HSE06 on r2SCAN geometries run on amorphous InGaZnO4 (cooled at 270 K/ps), O atom (bonded to 2 In and 2 Zn; 3.42 Å from the defect) at interstitial H (charge +1; as a hydroxyl; nearest metals Ga at 2.3 Å, Ga at 2.5 Å, In at 3.2 Å, Ga at 3.4 Å and In at 3.5 Å) (remark: such values missed their lab check; a learned potential made the glass; includes a lasting rearrangement of the glass) finished: ¹⁷O quadrupolar coupling constant C_Q = 3.19 MHz